Computed values

Ba2CoReO6 (Fm-3m), Tc substituting for Re, 1 in 4; r2SCAN+rVV10 (remark: not the ground state); total spin magnetic moment of the cell: 14 Bohr magnetons; largest single-site spin moment (m_max): 2.702 Bohr magnetons
trigonal Cd3Zn3S2Se4 (P3m1, trigonal), neutral selenium-on-sulfur antisite defect (next to 4 Cd), 48-atom cell, from the pure elements; r²SCAN; formation energy E_f: 0.22 eV